DFT results

formula	symmetry	method	result
Hg2SiO4	No. 122	HSE06	heat of formation -1.37 eV atom⁻¹
LiTl2AlCl6	No. 225	r2SCAN+rVV10	mean atomic volume 22.8 Å³/atom